Simulation summary

MgSiO3 (magnesium metasilicate) (space group Ibam)
functional: GW (G₀W₀@r2SCAN)
theoretical minimum direct band gap: 7.822 eV
experiment: MgSiO3 (enstatite, Pbca): band gap 8.8 eV (300 K, normal-incidence specular reflectance)

YScO3 (yttrium scandate) (space group P2_1/m)
functional: RS-DDH
theoretical band gap: 6.38 eV
experiment: YScO3 (amorphous): band gap 6.0 eV (film)

BaZnCd3 (space group I4mm)
functional: LDA
atomic volume: 24.5 Å³ per atom

Ga3P2Sb (space group I-4m2), (001) in-plane biaxial strain of +0.8%
functional: r2SCAN
remark: doubtful: the differences between the cells may be largely numerical noise or rounding
lowest zone-center optical phonon frequency (negative if imaginary): 68.12 cm^-1

Mg2Ge (magnesium germanide) (space group P4/nmm)
functional: PBEsol
atomic volume: 20.3 Å³ per atom

V2MoTe6 (space group C2/m)
functional: HSE12s
average DOS within approximately ±0.4 eV of the Fermi level: 0.259 states/eV per atom

Pb3Zn2Se5 (space group R3m), +1% biaxial strain in the (0001) plane
functional: r2SCAN+rVV10
energy relative to the unstrained structure: 1.318 meV per atom
average in-plane stress (tensile positive): 0.770 GPa

In2NAs (space group R3m)
functional: r2SCAN+SOC
atomic volume: 21.5 Å³ per atom